HSE predicts that substitutional Al on the Zr site complexed with substitutional La on the Zr site in ordered Hf0.5Zr0.5O2 (#7) (polar orthorhombic phase, Hf and Zr in alternate (001) planes, charge -1, spin 1/2, about C1 symmetry, nucleus: Zr with 7 O at 2.06 to 2.22 Å, 2.15 Å from the atom with the most spin) (remark: this charge is never the stable one; the isotropic part is numerically unsure by about 3 MHz; the isotropic part lacks core polarization) has a ⁹¹Zr isotropic hyperfine coupling constant of 6.84 MHz.
HSE gives substitutional Zr on the Al site complexed with substitutional Zr on the Al site in w-AlN (charge -1, spin 1/2, about Cs symmetry, nucleus: Zr with 5 N at 2.11 to 2.62 Å, part of the defect and with the most spin) (remark: hardly checked against measurements for such a metal; much of the isotropic part may be the PAW potential's error; the isotropic part is numerically unsure by about 3 MHz; the orbital term is left out, and may be large; the isotropic part lacks core polarization) a ⁹¹Zr isotropic hyperfine coupling constant of 15.8 MHz.
HSE predicts that substitutional vanadium on the Zr site in baddeleyite (ZrO2) (charge -2, spin 3/2, about C1 symmetry, nucleus: Zr with 7 O at 2.03 to 2.28 Å, 3.14 Å from the atom with the most spin) (remark: hardly checked against measurements for such a metal; the isotropic part is numerically unsure by about 3 MHz; the isotropic part lacks core polarization) has a ⁹¹Zr isotropic hyperfine coupling constant of -1.70 MHz.
DD-PBE0 on HSE06 geometries predicts that substitutional S on the O site complexed with substitutional Zr on the Hf site in monoclinic HfO2 (charge -1, spin 1/2, on the O site with 3 Hf at a mean 2.08 Å, about C1 symmetry, nucleus: Zr with 6 O at 2.18 to 2.28 Å and 1 S at 2.40 Å, part of the defect and with the most spin) (remark: hardly checked against measurements for such a metal; much of the isotropic part may be the PAW potential's error; the isotropic part is numerically unsure by about 3 MHz; the orbital term is left out, and may be large; the isotropic part lacks core polarization) has a ⁹¹Zr isotropic hyperfine coupling constant of 87.9 MHz.
DD-PBE0 on HSE06 geometries gives substitutional Al on the Si site complexed with substitutional N on the O site in zircon (ZrSiO4) (charge +3, spin 1/2, about C1 symmetry, nucleus: Zr with 8 O at 2.02 to 2.44 Å, 3.31 Å from the atom with the most spin) (remark: the isotropic part is numerically unsure by about 3 MHz; the isotropic part lacks core polarization) a ⁹¹Zr isotropic hyperfine coupling constant of -13.0 MHz.
DD-PBE0 on HSE06 geometries gives substitutional S on the O site complexed with substitutional Zr on the Si site in quartz (SiO2) (#154) (charge +3, spin 1/2, about C1 symmetry, nucleus: Zr with 6 O at 1.88 to 2.63 Å, part of the defect, 3.82 Å from the atom with the most spin) (remark: the isotropic part is numerically unsure by about 3 MHz; the isotropic part lacks core polarization) a ⁹¹Zr isotropic hyperfine coupling constant of 0.74 MHz.